DFT results

DD-PBE0 on r2SCAN geometries predicts that an added W atom in a-Ga2O3 (total charge +5, sample mean over the set of cells) (remark: not checked against measurements; a learned potential made the glass; charge or spin leaves the guest in some cells; a saddle is unconfirmed; a lower path may be missing; an electronic state is unsure) has a ΔE‡ for 10 Å migration from the lowest-energy site of 8.14 eV.
DFT-r2SCAN gives the Fe interstitial (Fe_i) in corundum (aluminium oxide) (net spin moment: 1 μB for charge -1, 2 μB for charge -2) (remark: one charge is never the lowest (negative U); the spin is unsure; a lower electronic state was found; the carrier changes its orbital on the way; one vibration describes it poorly; from an extrapolated curve; such barriers missed their lab check, and real ones can be far lower) a classical electron trapping barrier from configuration-coordinate potential energy curves, defect charge -1 before capture of 0.65 eV, an electron capture barrier from Marcus theory (initial charge state -1) of 0.25 eV and a Marcus barrier for hole capture in charge state -2 of 2.41 eV.
ωB97X-D3(BJ) predicts that gaseous Ta(NH2)F4 has a dipole moment of 2.53 D.
optB88-vdW//rev-vdW-DF2 gives H2O2* → 2 OH* on Cp-precovered Ir(111) (1.9 Cp/nm²) (slab area 1.61 × 10⁻¹⁴ cm² per cell) (remark: the same calculation in rev-vdW-DF2 missed its lab check on clean surfaces' barriers; the layer has a lower arrangement that the search missed; the clean surface's cell may differ in width) a ΔΔE_TS (covered − clean, each vs. gas phase) of -0.09 eV.
optB88-vdW//rev-vdW-DF2 gives NO_ads → N_ads + O_ads on RuAl(110), Al/Ru-terminated (remark: not checked against measurements) an energy change of the surface reaction, each species adsorbed on its own of -2.27 eV.
RPBE on r2SCAN geometries gives a Sn substitutional on Ta (SnTa) in tantalum(IV) carbide [#225] (remark: not checked against measurements) a defect formation energy of dissolved Sn, chemical potentials fixed by bulk Sn and bulk Ta of 5.58 eV.
RPBE on r2SCAN geometries gives a Sn substitutional on Mo (SnMo) in Mo3Al [#223] (remark: not checked against measurements) a defect formation energy of dissolved Sn, chemical potentials fixed by bulk Sn and bulk Mo of 2.20 eV.
r2SCAN+rVV10 gives the reaction Si-O + H2 → Si-H + H-O of one molecule with one Si-O bond in amorphous phase of Hf2Si2O5N2 (at one 1.64 Å bond picked for a low transition state, with the attacked Si bonded to 3 O and 1 N, and the leaving O to 1 Si and 2 Hf at angles of 90° and 138° to the bond, in the product) (remark: a learned potential made the glass; other bonds change too; the attacked bond doesn't fully break) a Bader atomic charge Q of the attacked silicon centre of 3.11 e, a Bader effective charge of the departing O atom of -1.45 e, an atoms-in-molecules (AIM) net charge of the molecule's attacking hydrogen of -0.70 e and a Bader charge on the transferred H atom of 0.66 e.
r2SCAN ΔSCF on r2SCAN+rVV10 geometries gives an F atom (in F5W; bonded to W; accepting an H bond from O; one of 4 alike) of the adsorbed product of the step O-H* + WF6 → O-WF5* + HF on Ge(100)-(2×1), with one OH and one H on each dimer, and every OH on the same side of the row (coverage 0.78 per nm²) (remark: not checked against measurements; the product may have lower forms; less sure, as electrons probably drifted into a level that the hole pulls down) a F 1s core-electron binding energy shift (ΔCEBE) relative to F bound to W in an isolated WF6 molecule of -3.14 eV and a screening contribution to the F 1s binding energy shift with respect to F bound to W in gaseous WF6 of -1.82 eV.
ωB97X-D3(BJ) predicts that an intermediate in the gas-phase exchange of ligands between Pt(CH2CHCH2)2 and BH3 to give PtH(CH2CHCH2) and BH2CH2CHCH2 (in the singlet state, with the new bonds and those yet to be cleaved) has an interatomic distance R(Pt-C) for the bond cleaved during the reaction of 2.24 Å, a Pt-C MBO (bond broken on reaction) of 0.93, an interatomic distance R(B-H) for the bond cleaved during the reaction of 1.38 Å, a B-H MBO (bond broken on reaction) of 0.51, a r(Pt–H) for the bond made in the reaction of 1.72 Å and a platinum-hydrogen bond order from Mayer analysis for the bond that the reaction forms of 0.46.
rev-vdW-DF2 predicts that HCOOH(ads) → COOH(ads) + H(ads) on Rh(211) at a CH2CHCH2 precoverage of 2.8 nm⁻² (slab area 1.07 × 10⁻¹⁴ cm² per cell) (remark: this method missed its lab check on clean surfaces' barriers; the layer rearranges into a higher form than its reference, and a lower one may exist; any barrier to entering the layer is left out) has an E_TS relative to the gas-phase reactant of -0.30 eV.
LAK on r2SCAN geometries predicts that Ca-doped GaAs (F-43m, 6.9×10²⁰ cm⁻³, 3.12% of Ga sites substituted) (periodic dopants in the neutral charge state, lattice vectors of the r2SCAN-relaxed undoped host, spin-orbit effects omitted) (remark: the same calculation in HSE06 missed its lab check) has a Burstein–Moss shift ΔE_BM (undoped host, rigid bands, same hole concentration) of 0.415 eV, a hole optical mass from rigid-band filling of the pure host to the same carrier concentration of 0.426 m_e and an unscreened plasma energy of the undoped host in the rigid-band approximation at the same hole concentration of 1.49 eV.